r2SCAN+rVV10 on rev-vdW-DF2 geometries predicts that an ordered monolayer of the thiol C12H23F3S (R-SH → RS* + H*, R = 12,12,12-trifluorododecyl, H* on a surface anion) on adsorbate-free wurtzite-structure ZnO(101̄0) (remark: not checked against measurements; a small difference, which magnifies errors) has a differential reaction energy per molecule from 2.39 to 2.98 molecules/nm² (negative = favorable) of -3.5 eV and a differential reaction energy per molecule from 2.98 to 3.98 molecules/nm² (negative = favorable) of -2.8 eV.
HSE06 on r2SCAN+rVV10 geometries predicts that layered hexagonal (held flat) Al0.67Sc0.33N with Y on 16.7% of the cation sites (clamped to the wurtzite phase's (0001) plane at +3% biaxial strain, one quasi-random Al24Sc16Y8N48 cell) (remark: this method missed its lab check) has a calculated energy band gap (counting any defect levels) of 2.09 eV.
DD-r2SCAN predicts that N_O in bixbyite scandium oxide (net spin 0 μB at charge +1 and 1 μB at charge 0) (remark: a lower electronic state was found; such values missed their lab check) has a classical (Franck-Condon) emission energy for radiative electron capture at charge +1 of 0.43 eV and an optical ionization energy (vertical) for hole detrapping from charge +1 of 6.28 eV.
optB88-vdW//rev-vdW-DF2 predicts that the bond-breaking step CH₃CH₂I* → CH₂CH₂I* + hydrogen adatom on iridium (111) with a preadsorbed CO density of 7.8 nm⁻² (1.03 nm² cell) (remark: not checked against measurements; the layer rearranges into a higher form than its reference, and a lower one may exist) has a ΔE of reaction with adsorbates at infinite separation of 0.74 eV.
r2SCAN+rVV10 gives CH₄ on clean 4H-SiC(112̄0) (coverage 0.93 per nm², intact) a surface deformation energy of 0.01 eV, a deformation energy of the adsorbate of 0.03 eV, an interaction energy between the deformed adsorbate and the deformed surface of -0.26 eV, an E_c^nl contribution to E_ads of -0.13 eV, a ZPE change on adsorption of 0.02 eV and a top harmonic vibrational wavenumber of the adsorbate of 3166 cm-1.
RPBE//r2SCAN+rVV10 predicts that the reaction Hf* + CH3CN(g) → Hf(CH3CN)* at a top Hf atom (originally bonded to 6 F; already out on the surface, 6.3 Å from its lattice site) on m-HfO₂(1̄11) fluorinated to 18.3 F per nm² (in a rebuilt form of the surface, 1.31 nm² cell) (remark: not checked against measurements; the surface has many rebuilt forms, and lower ones may exist; the surface is metastable, as it has a lower form) has an energy change on ligand uptake of 0.32 eV.
hybrid DFT (HSE06) predicts that O-site N near the a-Al₂O₃/a-InGaZnO₄ interface (2.7 Å into the amorphous InGaZnO4 from interface 2) (remark: one site in one model; the defect moves or rebonds away from this site; an unsure charge correction; this method missed its lab check) has an E_t − E_v (+5/+4), a-InGaZnO₄ of 1.34 eV.
ωB97M-V with measured sublimation enthalpies and rev-vdW-DF2's formation energy of the solid predicts that the reaction 5 TiF4(g) + 112/9 SiCl4(g) + 16 H2(g) → Ti5Si3(s) + 80/9 SiCl2F2(g) + 5/9 SiF4(g) + 32 HCl(g) (remark: this method missed its lab check) has a heat of reaction at 298 K (ΔH) of 16.53 eV.
PBEsol on rescaled r2SCAN geometries predicts that cleavage along a (111) plane doped with Sn at Rh sites in rhodium (Fm3̄m) (4.0 Sn per nm² or 1 per 4 primitive cells of the plane, neutral cell, cut between atomic planes 2.19 Å apart) (remark: not checked against measurements) has a change in the work of rigid separation from the pure host value, per tin atom of -1.08 eV, a rigid-block cohesive strength estimated at the separation of maximum traction in r2SCAN of 32.6 GPa and an estimated change in peak cohesive stress (σ_max − σ_max,pure)/σ_max,pure at the r2SCAN peak-traction opening of -13.9 %.
r2SCAN+rVV10//rev-vdW-DF2 predicts that CO2 adsorbed on Ru/Si-terminated CsCl-type RuSi(110) precovered with 6.2 CO per nm² (0.97 nm² cell) (remark: the same calculation in rev-vdW-DF2 missed its lab check on clean surfaces) has an adsorbate binding energy (negative = attractive) of -0.28 eV and a shift in adsorption energy vs. the clean surface (positive if weaker) of -0.05 eV.
hybrid DFT (HSE06) predicts that an adatom of F on free-standing monolayer MoS2 (2H) under 4% biaxial tension has a lowest-energy charge state for a mid-gap Fermi level of 1 e, a largest stable q (signed) of 1 e and a minimum stable defect charge q_min of 0.00 e.
ωB97X-D3(BJ) gives gaseous PtH(CH3O)(CH3)2(CO) (remark: a species has a lower, rearranged form) an electric dipole magnitude of 2.14 D.
hybrid DFT (HSE06) gives Ge on Si's site next to Hf on Si's site in alpha-quartz SiO2 (P3221) (charge -1, spin 1/2, about C1 symmetry, nucleus: O with 1 Si at 1.59 Å and 1 Ge at 1.83 Å, 1.83 Å from the atom with the most spin) (remark: a lower, rearranged state exists) a ¹⁷O principal hyperfine coupling constant (smallest in magnitude) of -119 MHz, a ¹⁷O principal hyperfine coupling constant (middle by magnitude) of -119 MHz, a ¹⁷O HFC principal value A_ii (greatest in magnitude) of -179 MHz and a core correction A_1c to the ¹⁷O Fermi-contact hyperfine coupling of 14.7 MHz.
rev-vdW-DF2 predicts that Nb_2/Si(100)-p(2×2), clean, asymmetric dimers (lowest form found, unreacted with the surface) (remark: the same calculation in r2SCAN+rVV10 missed its lab check; may include a change of the surface itself; rests on an intact structure that is metastable against reacting with the surface) has an E_form per atom (vs. bulk metal) of 1.26 eV.
r2SCAN+rVV10 predicts that one Ne atom in amorphous Al2SiO5 (at one cell's bottleneck, in a ring of 4 Al, 2 Si and 6 O atoms, centred 1.86 Å from the nearest atom of the undisturbed glass, closest contact Ne to O 2.25 Å, at the transition state) (remark: a learned potential made the glass) has a harmonic vibrational frequency of the guest's highest mode with the glass atoms frozen of 400 cm-1 and a 2nd highest harmonic frequency from the guest-only partial Hessian of 220 cm-1.
optB88-vdW//rev-vdW-DF2 predicts that Ni(CH2CHCH2) adsorbed on Al-terminated Ni2Al3(10-11) (remark: the same calculation in rev-vdW-DF2 missed its lab check) has a formation energy referenced to solid Ni and gas-phase CH₄ and H₂ of 1.41 eV.